According to phonons alone in r2SCAN, at 300 K, Cu4Ti2Sc in I4/mmm has an electron MFP at 300 K (r²SCAN, incl. SOC correction if any) of 5.8 nm and an intrinsic (phonon-limited) resistivity ρ at 300 K of 25.01 μΩ·cm.
At the r²SCAN level, Ni6SiAs(111) surface in Cmcm (non-spin-polarized) shows a surface energy σ of 1.7 J m-2.
At the r2SCAN+rVV10 level, Au4Ca3 in R-3 shows a mean atomic volume of 23 A^3/atom.
At the HSE06 level, GaInMgTe4 in I-4 (temperature: 300) shows a κL along c at 300 K (HSE06, phonon BTE) of 3.16 W/(m·K).
At the Boltzmann equation in r2SCAN level, Al4Sb3As in I-42m (temperature: 300) shows an average κL at 300 K (BTE, r2SCAN) of 41.14 W/(m·K), a worst-direction phonon thermal conductivity kph at 300 K (Boltzmann transport, r2SCAN) of 38.10 W/(m·K), a κL anisotropy (max/min) at 300 K from the r²SCAN phonon BTE of 1.12, an average phonon broadening relative to mode frequency at 300 K from the BTE with the r2SCAN functional of 0.20 % and an off-diagonal share of the lattice thermal conductivity at 300 K from r2SCAN Boltzmann transport of 0.00 %.
At the G0W0 with spin-orbit coupling level, Zn2GeSe4 in I-42m shows a calculated energy band gap of 2.8 eV.
At the r²SCAN level, MoSr3O6 in R-3 shows a bulk modulus K of 102 GPa.
At the r²SCAN level, VO in Pmmn shows a crystal density of 5.72 g/cm³, an E_hull (compound itself excluded from the hull) of 35 meV atom⁻¹ and an atomisation energy per atom of 5.98 eV atom⁻¹. As measured, VO (Fm-3m) has a cohesive energy of 1195 kJ/mol (heats of formation). As measured, VO (cubic, defect NaCl type, Fm-3m) has a density of 5.76 g/cm³.
According to r2SCAN+rVV10, BiSr4NTe in I4mm has an enthalpy of formation of -1.3 eV atom⁻¹.
At the r2SCAN+rVV10 level, Bi4ZnLa2 in P-4m2 shows a mean atomic volume of 30 A^3/atom.
At the r²SCAN level, Mn5B3 in I4/mcm shows a crystal density of 7.00 g/cm³, an E_hull (compound itself excluded from the hull) of 42 meV atom⁻¹, an atomisation energy per atom of 4.65 eV atom⁻¹ and a total DOS at the Fermi energy of 0.39 per eV per atom.
At the r²SCAN level, Mn3Si2Se6 in P-31c shows a net spin moment of 0.5 μB/atom.